Calculations on ZrPtSi$_{2}$ (Pmn2$_{1}$, No. 31) (+1.2% equibiaxial strain in (010)) with PBE yield a density of states within about 0.2 eV of the Fermi energy of 0.305 states/eV per atom, a strain energy E$_{s}$ of 3.329 meV atom⁻¹ and a mean in-plane stress (negative in compression) of 2.681 GPa.